[r²SCAN+rVV10] Sr2Pd3Bi4 [I4/mmm, No. 139]: imaginary dielectric function ε_2 (interband only) at 0.5 eV = 62, imaginary dielectric function ε_2 (interband only) at 0.75 eV = 45, imaginary dielectric function ε_2 (interband only) at 1 eV = 34, imaginary dielectric function ε_2 (interband only) at 1.25 eV = 28, imaginary dielectric function ε_2 (interband only) at 1.5 eV = 18, imaginary dielectric function ε_2 (interband only) at 2 eV = 8.8